{"formula": "detachment of acac from BH2 in BH2OC(CH3)(CHC(CH3)(O))* on Rh(111), with both fragments remaining adsorbed", "case": "acac: acetylacetonate", "xc": "harmonic transition-state theory on optB88-vdW//rev-vdW-DF2", "remark": "the same calculation in rev-vdW-DF2 missed its lab check on barriers", "log10 of the forward rate coefficient in s⁻¹ at 200 °C": 7.4, "log10 of the forward rate coefficient in s⁻¹ at 300 °C": 8.3, "log10 of the forward rate coefficient in s⁻¹ at 400 °C": 9.0, "300 °C reverse rate constant per site at unit coverages, log10(k/s⁻¹)": 8.2, "log10 of the reactive uptake coefficient per gas-surface collision at T = 300 °C": 0.0}
{"formula": "aqueous cleavage of the Si-Ge bond of Si(OSiH3)(GeH3)2-GeH3 (a cluster model of SiGe under its native oxide) by water", "case": "+3 explicit H2O, pure H2O, direct, no adduct", "xc": "LC-ωPBE-D3(BJ)/SMD//B3LYP-D4", "remark": "this method missed its lab check; the change with temperature is unreliable; ωB97M-V's barriers for Ge and SiGe are far above those from measured etch rates", "log10(k_Eyring/s⁻¹) per bond at 80 °C in pure water": -2.4, "log10(k_Eyring/s⁻¹) per bond at 160 °C in pure water": -1.0}
{"formula": "RuCl2(CO)2 adsorbed on Ru(0001) precovered with 9.8 O per nm²", "case": "1.02 nm² cell", "xc": "rev-vdW-DF2", "remark": "this method missed its lab check on clean surfaces", "ΔEf (vs. Ru(s), CH4(g), H2O(g), HCl(g), H2(g)) [eV]": 2.30, "change in adsorption energy relative to the clean surface (positive = weaker binding) [eV]": 2.48}
{"formula": "clean Ge(001)-2×1", "case": "reaction AsH3(g) → AsH2* + H* (dissociative adsorption; AsH2 goes to the Ge atom and H to the Sn atom) at the two atoms of one dimer (bare Ge and bare Sn), 2.56 nm² cell", "xc": "r2SCAN+rVV10", "difference in zero-point energy between the transition state and the adsorbed state [eV]": -0.10, "zero-point energy correction to the transition-state energy relative to the separated reactants [eV]": -0.04, "zero-point vibrational contribution to ΔE_ads in the pre-reaction state [eV]": 0.06, "zero-point correction to ΔE_rxn, from the separated reactants to the product [eV]": 0.02}
{"formula": "C54 TiSi2(001) / 7.7 C atoms per nm² / bcc Mo(110) junction", "case": "bottom layer first, surface-cell ratio 4:11, at most 2% strain, each crystal's close-packed direction rotated by 13° relative to that of the one below, lattice parameters ordered a < b < c", "xc": "GGA-PBEsol", "remark": "the same calculation in r2SCAN missed its lab check; an idealized interface; the parted faces rebuild; a lower structure may exist", "interface-stack work of separation, weakest plane [J m-2]": 3.49}
{"formula": "beta-Si3N4", "sg": "P63/m", "case": "interstitial N, charge -2, spin 1/2, about C1 symmetry, nucleus: Si with 4 N at 1.70 to 1.76 Å, 2.89 Å from the atom with the most spin", "xc": "PBEsol on HSE06 geometries", "remark": "this charge is never the stable one", "Voronoi spin population of the atom [electrons]": 0.004}
{"formula": "amorphous InGaO_x (In/Ga = 1/5)", "case": "In atom (neighbours O at 2.04, 2.08, 2.10, 2.18 and 2.19 Å; nearest metal Ga at 2.99 Å; 4.67 Å from the defect) at an O vacancy holding one H (charge 0; as H on metal; the missing O was bonded to 1 In and 2 Ga; nearest metals Ga at 1.8 Å, Ga at 2.0 Å, In at 2.1 Å, Ga at 3.6 Å and Ga at 3.6 Å)", "xc": "LAK on r2SCAN geometries", "remark": "not checked against measurements; a learned potential made the glass; it may ionize in a larger cell; the isotropic part lacks core polarization; this form is never the stable one in HSE06", "isotropic hyperfine parameter a for In-115 [MHz]": 171, "principal value of A(¹¹⁵In) with the smallest magnitude [MHz]": 170, "principal ¹¹⁵In hyperfine coupling constant of intermediate magnitude [MHz]": 171, "¹¹⁵In hyperfine coupling tensor principal component (largest in magnitude) [MHz]": 172}
{"formula": "SiOCH, modeled as methylated amorphous SiO2 with 2.8 Si-CH3 and 1.4 OH per nm²", "case": "trichloro(cyclopentadienyl)hafnium adsorbed, surface cell area 1.45 nm², p = 10 Pa", "xc": "transition-state theory on rev-vdW-DF2//r2SCAN+rVV10", "remark": "not checked against measurements; one patch of a glass that a learned potential made; the slab may have a lower form", "log10 of the equilibrium fractional coverage by the intact molecule at 250 °C, ignoring reactions": -9.7}
{"formula": "the aqueous reaction H2O2 + H16Si10 (SMILES [SiH2]1[SiH]2[SiH2][SiH]3[SiH2][SiH]1[SiH2][SiH]([SiH2]2)[SiH2]3) → H2O + H16OSi10 (SMILES O[SiH]1[SiH]2[SiH2][SiH]3[SiH2][SiH]([SiH2]2)[SiH2][SiH]1[SiH2]3)", "case": "undissociated molecules at 1 mol/L in pure water, no explicit solvent", "xc": "PBE0-D3(BJ)/SMD//B3LYP-D4", "remark": "checked against only a few measurements", "Gibbs free energy of reaction at 25 °C [kJ/mol]": -395.0}
{"formula": "amorphous TiO2 film surface with an areal OH density of 4.1/nm²", "case": "reaction [C6H6N]* + Ru(tmm)(CO)3 → [C6H6N]Ru(tmm)(CO)2* + CO (Ru(tmm)(CO)3 = tricarbonyl(trimethylenemethane)ruthenium) at a full inhibitor layer of aniline (bound by aniline + OH* → C6H6N* + H2O; 2.7 per nm²), surface cell area 1.46 nm², p = 10 Pa", "xc": "transition-state theory on HSE06-D3(BJ)//r2SCAN+rVV10", "remark": "not checked against measurements; an unconfirmed saddle; one patch of a glass that a learned potential made; with estimated vibrations", "common logarithm of the forward reaction rate coefficient (per second, from the adsorbed state) at 250 °C": -6.1}
{"formula": "wurtzite GaN", "sg": "P63mc", "case": "vacancy of Ga, net spin 1 μB at charge -2 and 0 μB at charge -3", "xc": "HISS", "remark": "such values missed their lab check", "vertical emission energy for radiative electron capture at charge state -2 [eV]": 0.67, "vertical photoionization energy for electron emission from charge state -3 [eV]": 2.11, "vertical PL energy, valence band hole captured by the defect at q = -3 [eV]": 1.95, "vertical excitation energy from the VBM to the defect level, initial charge state -2 [eV]": 3.39}
{"formula": "gas-phase reaction Hf(MeCp)2(CH3)2 + HOSiH2OSiH2OH → Hf(OSiH2OSiH2OH)(MeCp)2(CH3) + CH4", "case": "second reactant: a molecular model of a pair of neighbouring silanols; surface modeled: silica", "xc": "ωB97X-D3(BJ)", "activation entropy at 298 K and 1 bar relative to the separated reactants on the singlet surface [J/(mol K)]": -223.4, "ZPE contribution to ΔH‡ relative to the separated reactants on the singlet surface [kJ/mol]": 4.7}
{"formula": "regular Si-O bond near the interface of monoclinic HfO2(001) on amorphous SiO2", "case": "0.6 Å into the amorphous SiO2 from interface 1, total charge 0, reaction: Si-O + H2O → Si-OH + H-O", "xc": "RPBE", "remark": "one path at one site in one model; the bonds that change differ from those named; not checked against measurements", "ΔE‡ (forward) [eV]": 1.63, "Ea,rev [eV]": 1.59, "ΔE_rxn [eV]": 0.04}
{"formula": "SiF2CH3 adspecies on the Si termination of CoSi2(111)", "xc": "RPBE//rev-vdW-DF2", "remark": "the same calculation in rev-vdW-DF2 missed its lab check", "ΔEf [CH4(g)/SiH4(g)/HF(g)/H2(g) reference] [eV]": -2.24}
{"formula": "the aqueous conversion of [Cu(C5H7O2)(OH)(H2O)2] (square pyramidal, doublet, ligand bound by 2 carbonyl O) to [Cu(C5H7O2)(OH)(H2O)] (square planar, doublet, ligand bound by 2 carbonyl O)", "case": "balanced by liquid water; ligand, in any protonation state: acetylacetonate", "xc": "PBE0-D3(BJ)/SMD//B3LYP-D4 with no outer waters", "remark": "not checked against measurements", "standard-state Gibbs free energy change (25 °C) [kJ/mol]": -6.9}
{"formula": "amorphous HfO2 with 6.7 OH per nm²", "case": "reaction O-H* + HfCl4 → O-HfCl3* + HCl at a full inhibitor layer of trimethoxy(phenyl)silane (bound by SiPh(OMe)3 + H* → SiC8H11O2* + CH4O; 2.5 per nm²), less one molecule per cell,, 1.19 nm² cell, gas at 10 Pa", "xc": "transition-state theory on ωB97M-V//r2SCAN+rVV10", "remark": "not checked against measurements; one patch of a glass that a learned potential made; the reference layer relaxed to a lower form; with estimated vibrations", "Arrhenius activation energy at 250 °C, relative to the adsorbed state [eV]": 1.87, "common logarithm of the forward reaction rate coefficient (per second, from the adsorbed state) at 250 °C": -4.9, "log10 of the rate constant of the reverse reaction in s⁻¹ at 250 °C": 1.4, "Arrhenius activation energy for desorption of the gaseous product at 250 °C [eV]": 0.31, "base-10 logarithm of the product desorption rate constant in s⁻¹ at 250 °C": 11.2, "log10 of the reactive sticking probability at 250 °C": 0.0}
{"formula": "Mo", "sg": "Im-3m", "case": "substitutional Ta on the Mo site at the maximum of the generalized stacking fault energy (GSFE) curve for 1/2[1-11] slip on the (110) plane", "xc": "PBEsol on r2SCAN geometries", "remark": "not checked against measurements", "E_seg at the site nearest the fault plane, negative for binding [eV]": 0.028, "segregation energy at the lowest-energy site near the fault (negative = bound) [eV]": 0.012}
{"formula": "Al(CH3)2Cl adsorbed on Al-terminated γ-TiAl(110)", "xc": "detailed balance with unit sticking on optB88-vdW//rev-vdW-DF2", "remark": "the same calculation in rev-vdW-DF2 missed its lab check on binding energies", "log10 of the desorption rate constant in s⁻¹ at 200 °C": 4.9, "log10 of the desorption rate constant in s⁻¹ at 300 °C": 7.1, "log10 of the desorption rate constant in s⁻¹ at 400 °C": 8.7}
{"formula": "amorphous indium gallium zinc oxide with an atomic ratio of In:Ga:Zn = 4:2:3", "case": "O atom (neighbours Ga at 1.78 Å (which has 4 O), In at 2.05 Å (5 O)), pristine, quenched model 4, 1 eV broadening, energies calibrated against the measured ZnO peak", "xc": "r2SCAN with half a core hole", "remark": "such values missed their lab check; a learned potential made the glass", "O K-edge absorption onset at a cross section of 0.25 Mb [eV]": 531.05, "O K-edge absorption centroid position in the 528–548 eV window [eV]": 538.39, "position of the 1st of 3 absorption peaks at the O K edge [eV]": 534.1, "energy of the 2nd of 3 peaks in the O K-edge XANES [eV]": 536.8, "energy of the 3rd of 3 peaks in the O K-edge XAS spectrum [eV]": 544.6}
{"formula": "TiN", "sg": "Fm-3m", "case": "freestanding (110) thin film (t = 2.99 nm), 20-atomic-layer-thick film", "xc": "PBEsol on rescaled r2SCAN geometries", "remark": "not checked against measurements", "energy per atom relative to the bulk crystal at 0 K [eV per atom]": 0.117, "surface excess energy based on nominal area at 0 K [J m-2]": 2.99}
{"formula": "In-substituted wurtzite AlN (16.7% of all cation sites) with neighboring c-plane cation layers filled one by one", "case": "no applied stress or strain, modeled with an Al40In8N48 cell", "xc": "r2SCAN+rVV10", "longitudinal sound velocity v33^D [km s⁻¹]": 9.70}
{"formula": "clean Cu(111) compared with amorphous SiO2 with an OH density of 4.1 nm⁻²", "case": "initial uptake of RuO4 after the inhibitor trimethoxy(phenyl)silane (100 Pa; a full layer wherever it stays), precursor partial pressure 10 Pa", "xc": "transition-state theory on optB88-vdW//r2SCAN+rVV10 (no better than guessing on published processes)", "remark": "r2SCAN+rVV10 missed its lab check on sticking probabilities; first steps on ideal surfaces, not a film's selectivity; one patch of a glass that a learned potential made; the slab has a lower form; this approach missed its lab check on selectivity; uptake on Cu(111) may be too high", "log10 of the uptake rate ratio of Cu(111) to SiO2 at 250 °C": 6.0, "log10 of the uptake rate ratio of Cu(111) to SiO2 at 350 °C": 6.0}
{"formula": "the gas-phase reaction Hf(NMe2)3(iPr-amd) → Hf(NMe2)3 + iPr-amd", "case": "iPr-amd: N,N'-diisopropylacetamidinato", "xc": "PBE0-D3(BJ)", "closest Hf···N distance to the leaving ligand in the undissociated reactant [Å]": 2.206, "longest Hf-N bond length to the leaving ligand in the reactant [Å]": 2.306, "total WMBO to the leaving ligand": 0.96, "Bader charge of the leaving ligand in the reactant [e]": -0.67, "non-ZPE-corrected dissociation energy to fragments in their unrelaxed geometries [kJ/mol]": 540}
{"formula": "H-transfer step from adsorbed CH3N(CH)CH2 to the Ir(111) surface, CH3N(CH)CH2* → CH3N(CH)CH* + H*", "xc": "r2SCAN+rVV10//rev-vdW-DF2", "remark": "not checked against measurements", "reaction energy with each species adsorbed separately [eV]": -0.19}
{"formula": "NbC", "sg": "Fm-3m", "case": "1/2[110](001) slip", "xc": "r²SCAN", "remark": "not checked against measurements", "γus (normal relaxation only) [mJ/m²]": 2325, "fractional slip displacement at the energy maximum, relaxed only along the plane normal": 0.5, "ideal shear strength (atoms relaxed only normal to the slip plane) [GPa]": 28.63}
{"formula": "Si(100)-(2×1):H with H–Si–Si–H dimers", "case": "Ga atom (bonded to H and 3 Cl) of intact adsorbed GaCl3, surface concentration Γ = 0.85 nm⁻²", "xc": "r2SCAN ΔSCF on r2SCAN+rVV10 geometries", "remark": "its lab check passed, but had no case like this; its calibration, in a metal, may not carry over; at best metastable, as a reacted form is lower", "Ga 2p3/2 binding energy (referenced to the vacuum level of the adsorbate-free surface, calibrated to one measured line) [eV]": 1123.29}
{"formula": "gas-phase ion-pair formation e⁻ + Bi(OMe)3 → Bi(OMe)2⁻ + OCH3⁺ (rearranged) + e⁻", "xc": "PBE0-D3(BJ)//ωB97X-D3(BJ)", "remark": "not checked against measurements", "0 K thermochemical threshold energy [eV]": 8.50}
{"formula": "gas-phase reaction AuMe(thf) → AuMe + THF", "case": "thf: tetrahydrofuran", "xc": "r2SCAN-D4//PBE0-D3(BJ)", "remark": "this method missed its lab check", "BDE at 298 K [kJ/mol]": 87.3}
{"formula": "a-InGaZnO4 (cooling rate 3 K/ps)", "case": "Zn atom (bonded to 4 O and 1 H; to 4 O without the defect; 2.12 Å from the defect) at interstitial H (charge -1; as H on metal; nearest metals In at 1.8 Å, Zn at 1.9 Å, Zn at 2.1 Å, Zn at 2.3 Å and In at 3.2 Å)", "xc": "HSE06 on r2SCAN geometries", "remark": "such values missed their lab check; a learned potential made the glass; usually not the lowest form at this charge; includes a lasting rearrangement of the glass", "QCC C_Q for Zn-67 [MHz]": 21.2}
{"formula": "wurtzite AlN with Mg on 12.5% of the cation sites and Si on 12.5% of the cation sites", "case": "stress-free, one quasi-random Al36Mg6Si6N48 cell, single domain", "xc": "r²SCAN", "remark": "the same calculation in r2SCAN+rVV10 missed its lab check", "piezoelectric tensor component d33 [pm/V]": 5.3, "piezoelectric tensor component d31 [pm/V]": -2.2, "piezoelectric tensor component d15 [pm/V]": -2.6, "effective d33,f of a film clamped by its substrate, along c [pm/V]": 4.05}
{"formula": "3C-SiC", "sg": "F-43m", "case": "Ge on C's site, neutral", "xc": "HSE", "Ge-Si bond length (4 nearest Si atoms) [Å]": 2.16, "Ge–Si bond-stretching force constant (4 nearest Si neighbours) [eV/Å²]": 17.9}
{"formula": "Cl-doped β-Ga2O3 (C2/m, 2.78% of O sites substituted, 1.6×10²¹ cm⁻³)", "case": "periodically repeated neutral dopants, site with 3 Ga neighbors (1 tetrahedrally coordinated), r2SCAN lattice constants of the pristine host, site symmetry m, no SOC", "xc": "r²SCAN", "remark": "not checked against measurements", "ratio of doped to pristine band group velocity at the Fermi level, with supercell folding corrected for": 0.99, "spectral weight of the unfolded band at the Fermi surface [%]": 96, "Cl contribution to the band at the Fermi level [%]": 1.5, "contribution of the replaced host atom to the band at the Fermi surface before doping [%]": 1.5}